DFT results

At the r²SCAN ΔSCF on r²SCAN+rVV10 geometries level, a W atom (bonded to 6 Cl, and to O of the surface) of intact adsorbed WCl6 on amorphous HfO2 with 6.7 OH per nm² (coverage 0.84 per nm²) (remark: not checked against measurements; one small patch, and a learned potential made the glass; at best metastable, as a reacted form is lower; a bond of the surface opens; less sure, as electrons probably drifted into a level that the hole pulls down; less sure for a transition metal in a compound) shows a core-level W 4f7/2 binding-energy shift (relative to W bonded to 6 Cl in gaseous WCl6) of -3.13 eV and a final-state (screening) part of the W 4f7/2 shift (relative to W bonded to 6 Cl in gaseous WCl6) of -1.18 eV.